First-principles data

| Crystal | Space group | System | Functional | Remark | Result | experiment |
|---|---|---|---|---|---|---|
| FeTaO₄ | #119 | biaxially strained by -1.2% in the (001) plane | HSE06 | doubtful: the result may have an error that comes from the set-up or the analysis | highest spin magnetic moment among all atomic sites 4.117 μ_B | unstrained FeTaO4 (P42/mnm): ordered moment = 2.96 μB (for Fe, 77 K) |
| Rh₅Cd | #123 | [110] axis strained uniaxially by +1.2% | PET-OMAD-S (machine-learned potential) | without LO-TO splitting | top zone-centre optical mode 236 cm-1 | - |
| 3R-WS2 | R3m | +3% biaxial strain in the (0001) plane | r²SCAN+D3(BJ) | - | calculated E_g (direct) 1.583 eV | unstrained WS2 (3R, R3m): smallest direct gap = 2.06 eV (77 K, A exciton transition energy, exciton binding not added) |
| Mg₂GeO₄ | #227 | - | HSE06 | - | calculated E_g (direct) 5.235 eV | Mg2GeO4 (spinel, Fd-3m): optical gap = 5.1 eV (film, spectroscopic ellipsometry) |